Computed values

Task: estimate the DFT-PBEsol result for layered hexagonal (held flat) AlN with Y on 16.7% of the cation sites (clamped to the wurtzite phase's (0001) plane at 0% biaxial strain, one quasi-random Al40Y8N48 cell) (remark: not checked against measurements).
Answer: energy difference from the wurtzite film, E − E_film(wurtzite) 355.3 meV per formula unit

Task: estimate the HSE06 on r²SCAN+rVV10 geometries result for GaN in the flat-layer P6_3/mmc-type hexagonal structure (planarity imposed), 16.7% of cation sites occupied by Gd (epitaxially strained to the (0001) plane of the wurtzite phase at +1% biaxial strain, single Ga40Gd8N48 SQS) (remark: not checked against measurements).
Answer: energy difference from the wurtzite film, E − E_film(wurtzite) 420.3 meV per formula unit

Task: estimate the DFT-r2SCAN result for Al0.67Sc0.33N in the flat-layer P6_3/mmc-type hexagonal structure (planarity imposed), 8.33% of cation sites occupied by B (epitaxially strained to the (0001) plane of the wurtzite phase at -3% biaxial strain, single Al28Sc16B4N48 SQS) (remark: not checked against measurements).
Answer: energy difference from the wurtzite film, E − E_film(wurtzite) 316.1 meV per formula unit

Q: What does DFT-r2SCAN give for AlN in the flat-layer P6_3/mmc-type hexagonal structure (planarity imposed), 16.7% of cation sites occupied by Lu (epitaxially strained to the (0001) plane of the wurtzite phase at +2% biaxial strain, single Al40Lu8N48 SQS) (remark: not checked against measurements)?
A: The energy difference from the wurtzite film, E − E_film(wurtzite) is 257.9 meV per formula unit.